{"formula": "La4RuIr (100)", "sg": "Cmmm", "case": "14.1 Å film", "xc": "r²SCAN+SOC", "near-Fermi-level density of states (DOS, window half-width ≈ 0.2 eV) [states/eV per atom]": 0.657}
{"formula": "AgCu4Al3", "sg": "P3m1", "xc": "vdW-DF2", "near-Fermi-level density of states (DOS, window half-width ≈ 0.2 eV) [states/eV per atom]": 0.280}
{"formula": "Mn2GaGe", "sg": "I4mm", "xc": "GGA-PBEsol", "near-Fermi-level density of states (DOS, window half-width ≈ 0.2 eV) [states/eV per atom]": 0.651, "⟨vF⟩ [10⁵ m/s]": 1.974, "isotropic shear modulus μ (Hill approximation) [GPa]": 105.8, "VRH-averaged elastic modulus E [GPa]": 262.2, "elastic stiffness constant C11 [GPa]": 313.3, "elastic stiffness constant C12 [GPa]": 66.92}
{"formula": "Y2RuNi (110)", "sg": "Fm-3m", "case": "9.5 Å film", "xc": "WC", "remark": "doubtful", "near-Fermi-level density of states (DOS, window half-width ≈ 0.2 eV) [states/eV per atom]": 0.803}
{"formula": "MnNi3Ga", "case": "(110)-oriented slab, about 8 Å thick (on the ordered crystal's own axes), with Pt for the outermost Ni", "xc": "r²SCAN", "remark": "doubtful: the cells may differ in a second way, such as a distortion that only some of them made, so their differences needn't come from the stated change", "near-Fermi-level density of states (DOS, window half-width ≈ 0.2 eV) [states/eV per atom]": 0.622, "spin polarization near the Fermi level [%]": -23.98, "maximum spin magnetic moment on a single atom [Bohr magnetons]": 4.145}
{"formula": "PrCuSb2", "sg": "P4/nmm", "xc": "LDA (VWN)", "near-Fermi-level density of states (DOS, window half-width ≈ 0.2 eV) [states/eV per atom]": 3.295, "spin polarization near the Fermi level [%]": 88.97, "maximum spin magnetic moment on a single atom [Bohr magnetons]": 1.976}
{"formula": "Ta3WMo2 (100)", "sg": "Cmmm", "case": "11.5 Å film", "xc": "HSE", "near-Fermi-level density of states (DOS, window half-width ≈ 0.2 eV) [states/eV per atom]": 0.617}
{"formula": "dihafnium sulfide", "sg": "P-3m1", "xc": "optB88-vdW", "near-Fermi-level density of states (DOS, window half-width ≈ 0.2 eV) [states/eV per atom]": 0.276, "⟨vF⟩ [10⁵ m/s]": 4.900}
{"formula": "Nb3Mo2Ru (010)", "sg": "Cmmm", "case": "13.5 Å film", "xc": "r²SCAN+SOC", "remark": "doubtful", "near-Fermi-level density of states (DOS, window half-width ≈ 0.2 eV) [states/eV per atom]": 0.655}
{"formula": "ScZrGe", "sg": "P4/nmm", "xc": "HISS", "near-Fermi-level density of states (DOS, window half-width ≈ 0.2 eV) [states/eV per atom]": 0.316}
{"formula": "GdAu2Si2", "sg": "I4/mmm", "case": "(100) surface, 4.2 Å film", "xc": "PBEsol+SOC", "near-Fermi-level density of states (DOS, window half-width ≈ 0.2 eV) [states/eV per atom]": 0.632, "maximum spin magnetic moment on a single atom [Bohr magnetons]": 6.713, "highest atom-resolved orbital moment mL in absolute value [Bohr magnetons]": 0.123}
{"formula": "Pd4Au3", "sg": "Immm", "xc": "HSE", "near-Fermi-level density of states (DOS, window half-width ≈ 0.2 eV) [states/eV per atom]": 0.557}
{"formula": "TiRh3", "sg": "Pm-3m", "case": "(111) surface, 8.8 Å film", "xc": "optB88-vdW", "near-Fermi-level density of states (DOS, window half-width ≈ 0.2 eV) [states/eV per atom]": 1.026}
{"formula": "Ir5Pt (010)", "sg": "Cmmm", "case": "11.6 Å film", "xc": "rev-vdW-DF2", "remark": "doubtful", "near-Fermi-level density of states (DOS, window half-width ≈ 0.2 eV) [states/eV per atom]": 1.254}
{"formula": "Bi2AsTe (10-10)", "sg": "R-3m", "case": "7.8 Å film", "xc": "r²SCAN", "remark": "doubtful", "near-Fermi-level density of states (DOS, window half-width ≈ 0.2 eV) [states/eV per atom]": 0.460}
{"formula": "CaNbBi2O8 (010)", "sg": "Cmmm", "case": "3.6 Å film", "xc": "mTASK", "near-Fermi-level density of states (DOS, window half-width ≈ 0.2 eV) [states/eV per atom]": 0.280}
{"formula": "TaPt (001)", "sg": "Pmma", "case": "5.0 Å film", "xc": "r²SCAN+SOC", "near-Fermi-level density of states (DOS, window half-width ≈ 0.2 eV) [states/eV per atom]": 0.949}
{"formula": "RuCuAl2 (110)", "sg": "Fm-3m", "case": "4.2 Å film", "xc": "HSE", "near-Fermi-level density of states (DOS, window half-width ≈ 0.2 eV) [states/eV per atom]": 0.338}
{"formula": "Fe8Co2Si (100)", "sg": "C2/m", "case": "6.9 Å film", "xc": "GGA-PBEsol", "near-Fermi-level density of states (DOS, window half-width ≈ 0.2 eV) [states/eV per atom]": 0.980, "spin polarization near the Fermi level [%]": -32.56, "maximum spin magnetic moment on a single atom [Bohr magnetons]": 2.732}
{"formula": "Ag7Cu3 (010)", "sg": "Amm2", "case": "7.9 Å film", "xc": "BEEF-vdW", "near-Fermi-level density of states (DOS, window half-width ≈ 0.2 eV) [states/eV per atom]": 0.257}
{"formula": "Mg3Y3Au2Ga (10-10)", "sg": "P-62m", "case": "6.6 Å film", "xc": "r²SCAN+SOC", "near-Fermi-level density of states (DOS, window half-width ≈ 0.2 eV) [states/eV per atom]": 0.920}
{"formula": "TiVZn4", "sg": "P4/mmm", "case": "(101) surface, 10.6 Å film", "xc": "r²SCAN", "near-Fermi-level density of states (DOS, window half-width ≈ 0.2 eV) [states/eV per atom]": 0.732}
{"formula": "Cr2Rh5", "case": "(001)-oriented slab, about 10 Å thick ({11-23} on the underlying hexagonal axes), with Ni for the outermost Rh", "xc": "N12", "near-Fermi-level density of states (DOS, window half-width ≈ 0.2 eV) [states/eV per atom]": 1.345, "spin polarization near the Fermi level [%]": 4.65, "maximum spin magnetic moment on a single atom [Bohr magnetons]": 2.375}
{"formula": "Mg2ScZn (110)", "sg": "P4mm", "case": "17.8 Å film", "xc": "vdW-DF", "near-Fermi-level density of states (DOS, window half-width ≈ 0.2 eV) [states/eV per atom]": 0.745}